{"formula": "monoclinic AlLiS3Zn", "sg": "Cc, #9", "xc": "r²SCAN", "calculated band gap [eV]": 4.08}
{"formula": "TlAuS", "sg": "Cmce", "xc": "G0W0 with spin-orbit coupling", "calculated band gap [eV]": 0.74}
{"formula": "monoclinic BiIrRuSe2Te", "sg": "Pc, #7", "xc": "optB86b-vdW", "calculated band gap [eV]": 0.25}
{"formula": "cubic Al3La3O12Sc2", "sg": "Ia-3d, #230", "xc": "an optimally tuned hybrid with spin-orbit coupling", "calculated band gap [eV]": 6.30}
{"formula": "trigonal STe", "sg": "P3221, #154", "xc": "DD-r²SCANH with spin-orbit coupling", "calculated band gap [eV]": 1.26}
{"formula": "tetragonal CdI4Mg", "sg": "I-4, #82", "xc": "HSE06", "calculated band gap [eV]": 3.80}
{"formula": "monoclinic LiO2Sb", "sg": "C2/c, #15", "xc": "r²SCAN+rVV10", "calculated band gap [eV]": 3.18}
{"formula": "rhombohedral AlPSi2", "sg": "R3m, #160", "xc": "HSE06", "calculated band gap [eV]": 1.43}
{"formula": "hexagonal Mg3S4V", "sg": "P-6m2, #187", "xc": "HSE06", "calculated band gap [eV]": 3.09}
{"formula": "LaYMgSiO6", "sg": "P21", "xc": "HSE06", "calculated band gap [eV]": 6.63}
{"formula": "orthorhombic HfO4Sr2", "sg": "Pbca, #61", "xc": "HSE06", "calculated band gap [eV]": 5.67}
{"formula": "orthorhombic Cl8GeNb", "sg": "Cmmm, #65", "xc": "HSE06", "calculated band gap [eV]": 2.14}
{"formula": "Li2O", "sg": "P42/mnm", "experiment": "Li2O (Fm-3m): band gap = 8.0 eV (single crystal)", "xc": "DD-r²SCANH", "calculated band gap [eV]": 7.20}
{"formula": "rhombohedral O13Sn3Ta4", "sg": "R3, #146", "xc": "r²SCAN", "calculated band gap [eV]": 2.82}
{"formula": "rhombohedral AsBa2F", "sg": "R-3m, #166", "xc": "HSE06", "calculated band gap [eV]": 1.68}
{"formula": "AlGe2Si2As", "sg": "Imm2", "xc": "HSE06", "calculated band gap [eV]": 1.21}